Calculated properties

Q: What does r2SCAN meta-GGA give for a Zn atom (bonded to 4 O; to 5 O without the defect; 2.26 Å from the defect) at an O vacancy with one H 2.1 Å away (charge -1; as H on metal; the missing O was bonded to 2 In and 2 Zn; the metals nearest to the vacant site are Zn at 1.7 Å, In at 2.0 Å, Zn at 2.3 Å, In at 2.6 Å and Zn at 2.6 Å) in amorphous oxide of In and Zn in the atomic ratio 1:3 (remark: such values missed their lab check; a learned potential made the glass; it may ionize in a larger cell; metals trap two of the electrons, and in HSE06 such forms are almost never as stable as charge +1)?
A: The QCC C_Q for Zn-67 is -12.7 MHz and the asymmetry η_Q of the quadrupole coupling tensor is 0.61.

Q: What does PBEsol on rescaled r2SCAN geometries give for an excess helium atom in a-MoN (in one cell, at the most stable site, with nearby atoms Mo 2.22, N 2.38, N 2.44, N 2.46, N 2.48, Mo 2.56 Å away, without zero-point energy) (remark: not checked against measurements; a learned potential made the glass)?
A: The E_sol per atom at the most stable site, He gas reference is 0.68 eV.

Task: estimate the harmonic transition-state theory on RPBE//rev-vdW-DF2 result for the reaction CH2CCHC(CH2)O* → CH2C(O)CHCCH* + H* on Al-terminated NiAl(100).
Answer: log10 of the forward rate constant in s⁻¹ at 200 °C 6.5, log10 of the forward rate constant in s⁻¹ at 300 °C 7.6, log10 of the forward rate constant in s⁻¹ at 400 °C 8.4 and log10 of the reverse rate constant in s⁻¹ at 300 °C, per site at unit coverages 4.4

Q: What does HSE06 on r2SCAN geometries give for an O atom (bonded to 1 In and 2 Ga at 1.85 to 2.22 Å) in amorphous oxide of In and Ga in the atomic ratio 1:2 (melt-quench model no. 3, without defects) (remark: such values missed their lab check; a learned potential made the glass)?
A: The ¹⁷O quadrupolar coupling constant C_Q is 4.62 MHz.

Task: estimate the rev-vdW-DF2//r2SCAN+rVV10 result for the ligand transfer F* + SiCl2(CH3)2 → Cl* + SiFCl(CH3)2, which hands Cl to a top Ca atom (originally bonded to 7 F) on CaF2(111) (1.52 nm² cell) (remark: not checked against measurements).
Answer: reactant adsorption energy before reaction (negative means binding) -0.36 eV, reaction energy from the separated reactants to the separated products -0.54 eV, reaction energy from the separated reactants to the adsorbed products, before desorption -0.94 eV and energy change on desorption of the gaseous product 0.40 eV

Task: estimate the r2SCAN+rVV10 result for the reaction O-H* + O-Ni(acac)* → (O)2Ni* + Hacac (later ligand exchange; following O-H* + Ni(acac)2 → O-Ni(acac)* + Hacac; the grafted Ni is bonded to one O, one OH and one Si of the surface) on OH-terminated amorphous SiO2 (4.1 OH/nm²) (A = 1.45 nm² per surface cell) (remark: this method missed its lab check on barriers; a second program differs on some of this step's energies; a spin crossing wasn't calculated; a structure isn't fully relaxed; its electronic state is in doubt; one patch of a glass that a learned potential made; the path ends above the lowest product, and the step's own rise may be far lower).
Answer: overall energy barrier including desorption (largest rise from any state to a later one) 2.94 eV

Task: estimate the HSE06 on r2SCAN geometries result for a Zn atom (neighbours O at 1.87, 2.00, 2.04 and 2.15 Å; nearest metal In at 3.11 Å; 2.43 Å from the defect) at interstitial H (charge +1; as a hydroxyl; nearest metals Zn at 2.4 Å, Zn at 2.5 Å, In at 2.6 Å, Ga at 2.6 Å and Ga at 2.8 Å) in amorphous oxide with a metal composition of In:Ga:Zn = 4:1:1 (remark: such values missed their lab check; a learned potential made the glass).
Answer: QCC C_Q for Zn-67 -30.2 MHz and asymmetry η_Q of the quadrupole coupling tensor 0.34

Task: estimate the HISS result for Sb on Si's site next to a vacancy of Si in zinc-blende SiGe (F-43m) (an ordered alloy, net spin 0 μB at charge +1 and 1 μB at charge 0) (remark: the same atoms are lower as another defect; a lower electronic state was found; the spin is unsure; such values missed their lab check).
Answer: luminescence band width at 0 K for capture of an electron by the defect with charge +1 0.10 eV and emission FWHM at 0 K for hole capture in charge state 0 0.09 eV

Q: What does HSE06 hybrid DFT give for a Sn–W defect pair (Sn_{Hf}–W_{Hf}) in monoclinic hafnia (P2_1/c, no. 14) (charge +1, spin 1/2, about C1 symmetry, nucleus: Hf with 7 O at 2.03 to 2.23 Å, 3.43 Å from the atom with the most spin) (remark: hardly checked against measurements for such a metal; the isotropic part lacks core polarization)?
A: The Hf-177 isotropic HFCC is 26.0 MHz and the dipolar ¹⁷⁷Hf hyperfine coupling constant T (A∥ = a_iso + 2T) is 0.98 MHz.

Task: estimate the PBEsol ΔSCF on r2SCAN+rVV10 geometries result for a surface Pd atom (bonded to 9 Pd, and to 2 C of the adsorbate; 0.1 Å above the adsorbate-free surface's top heavy atom) beside intact adsorbed acetylacetone (enol) on bare Pd(111) slab (adsorption density 0.95 nm⁻²) (remark: its lab check passed, but had no case like this).
Answer: BE(Pd 3d5/2) relative to the Fermi edge with single-line experimental calibration 335.68 eV and ΔE_B(Pd 3d5/2) relative to the substrate line 0.59 eV

Q: What does PBEsol on rescaled r2SCAN geometries give for O trapped at a vacancy of Al in V2AlC (P63/mmc) (O next to 2 Al and 2 V) (remark: not checked against measurements)?
A: The E_b of interstitial O to the vacancy (no ZPE, E_b > 0 for attraction) is 0.42 eV and the energy released when the vacancy captures an interstitial O atom (positive if exothermic, with r²SCAN zero-point correction) is 0.43 eV.

Task: estimate the r2SCAN+rVV10 result for one NO molecule on free-standing nanoporous graphene (one C6 ring removed, 6 pore-edge C atoms replaced by O) (remark: r2SCAN+rVV10 missed its lab check on the few such cases measured).
Answer: adsorption energy (in its physisorption well on the way in, negative if bound) -0.181 eV, adsorption energy (in its physisorption well on the way out, negative if bound) -0.117 eV and barrier to pass through the sheet from its deepest physisorption well 0.128 eV

Task: estimate the TASK result for an O vacancy with 2 N in place of 2 O beside it near the interface of amorphous SiO2 on amorphous InGaZnO4 (0.8 Å into the amorphous InGaZnO4 from interface 1) (remark: one site in one model; shallow levels aren't counted; involves a charge at which two N have bonded as N2 or its anion; includes a wider rearrangement of the stack; its depth differs with its charge).
Answer: equilibrium charge state for E_F = E_VBM of a-InGaZnO4 6 e

Q: What does PBEsol on HSE06 geometries give for an In–Co defect pair (In_{Si}–Co_{i}) in silicon (Si) (charge 0, spin 1, about C3v symmetry, nucleus: Si with 4 Si at 2.33 to 2.39 Å and 1 Co at 2.46 Å, 2.46 Å from the atom with the most spin, mean of 3 alike)?
A: The N↑ − N↓ in the atom's Voronoi cell is 0.021 electrons.

Task: estimate the r2SCAN on HSE06 geometries result for an Y–Y defect pair (Y_{Hf}–Y_{Hf}) in hafnon (hafnium orthosilicate) (charge 0, spin 1, about C2h symmetry, nucleus: O with 1 Si at 1.61 Å, 1 Y at 2.20 Å and 1 Hf at 2.23 Å, 2.91 Å from the atom with the most spin, mean of 4 alike).
Answer: N↑ − N↓ in the atom's Voronoi cell 0.045 electrons

Task: estimate the r2SCAN on HSE06 geometries result for Li on Zn's site next to interstitial F in InGaZnO4 (P2/m) (Ga and Zn ordered in rows, charge -1, spin 1/2, about C1 symmetry, nucleus: F with 1 Li at 1.80 Å, 1 Ga at 1.87 Å and 1 Zn at 2.13 Å, part of the defect, 2.19 Å from the atom with the most spin).
Answer: N↑ − N↓ in the atom's Voronoi cell 0.073 electrons

Task: estimate the r2SCAN+rVV10 result for the ligand transfer F* + SiHCl(CH3)2 → Cl* + SiHF(CH3)2, which hands Cl to a top Si atom (originally bonded to 3 N and 1 F) on β-Si3N4(0001) surface terminated with 6.0 F and 6.0 NH per nm² (surface area of 1.50 nm² per cell) (remark: this method missed its lab check on barriers).
Answer: reaction barrier with respect to the adsorbed reactant 2.28 eV, saddle-point energy relative to the separated reactants 1.76 eV, activation energy of the reverse reaction, measured from the adsorbed products 1.98 eV and overall barrier including desorption (largest rise from any state to a later one) 2.28 eV

Q: What does HISS give for a Ge vacancy near the interface of HfO2/SiO2 on Si0.75Ge0.25(001) strained to Si (1.7 Å into the Si0.75Ge0.25 from interface 4, the lower (001) face of Si0.75Ge0.25 against SiO2, at a site bonded to 4 Si) (remark: one site in one model; one charge is only metastable; the defect moves or rebonds away from this site; includes a wider rearrangement of the stack; the same calculation in HSE06 missed its lab check)?
A: The +1/0 trap level above the Si0.75Ge0.25 valence band edge is -0.92 eV, the 0/-2 trap level above the Si0.75Ge0.25 valence band edge is 1.56 eV and the -1/-2 trap level above the Si0.75Ge0.25 valence band edge is 1.55 eV.

Q: What does HSE06 hybrid DFT give for a Zn–Zn defect pair (Zn_{Ga}–Zn_{Ga}) in gallium(III) phosphide (GaP) (charge -1, spin 1/2, about C2v symmetry, nucleus: Ga with 4 P at 2.34 to 2.37 Å, 4.5 Å from the atom with the most spin, mean of 4 alike) (remark: probably depends on the cell's size; the isotropic part lacks core polarization)?
A: The smallest-magnitude principal value of the ⁶⁹Ga hyperfine tensor is -18.4 MHz, the middle principal value of A(⁶⁹Ga) by magnitude is -19.3 MHz and the largest-magnitude principal value of the ⁶⁹Ga hyperfine tensor is -20.4 MHz.

Task: estimate the r2SCAN meta-GGA result for an Au atom occupying a La lattice site in rhombohedral LAO (remark: the spin is unsure; a lower state may be missing).
Answer: no. of unpaired electrons for defect charge +1 1 and no. of unpaired electrons for defect charge 0 0.0

Task: estimate the LDA on r2SCAN+rVV10 geometries result for a freestanding ZrO2 membrane with (-111) faces and 6 cation layers, derived from the monoclinic P21/c polymorph (2×1 lateral cell (89 Å²), no adsorbates, 1 substitutional Si at Zr sites, dopants in cation layer 1 from the surface) (remark: not checked against measurements).
Answer: ΔE_sol (reactant α-cristobalite, product m-ZrO2) 0.716 eV per Si and change in vacuum-level discontinuity on dopant incorporation (surface near the dopants minus remote surface) 0.37 eV

Q: What does DLPNO-CCSD(T)/CBS//B3LYP-D4 plus ωB97M-V/SMD solvation give for the aqueous cleavage of the Si-O bond of Si(CH3)(OH)2-OH (a cluster model of a low-k organosilicate) by water (3 further explicit waters, in pure water, associative path) (remark: this method missed its lab check)?
A: The Gibbs free energy of the reactant complex relative to the separated reactants at 25 °C is 13.3 kJ/mol, the ΔG(INT) vs. separated reactants (adduct, 25 °C) is 122.4 kJ/mol and the ΔG of the product complex vs. separated reactants (25 °C) is 13.3 kJ/mol.

Q: What does HSE06 hybrid DFT give for a Hf atom (bonded to 5 O at 1.97 to 2.16 Å; 2.1 Å from the defect's centre; 3.2 Å into the amorphous HfO2 from the SiO2/HfO2 interface nearest the channel's upper face) at an O vacancy (charge 0; 2.9 Å into the amorphous HfO2 from the SiO2/HfO2 interface nearest the channel's upper face) in a stack of Si(110)/SiO2/HfO2 stack (remark: one small model of the interface)?
A: The IAO atomic charge of hafnium in the electronic ground state is 1.30 e.

Task: estimate the GGA-PBEsol result for the Ta_Ti substitutional defect at the (131) twin boundary in C54-type TiSi2 (1 solute atom per 0.73 nm², axes chosen with a < b < c) (remark: not checked against measurements).
Answer: Δ(2γ_int) per solute atom in the Rice-Wang model, solute at its most stable site on either fracture surface (negative = embrittling) -0.02 eV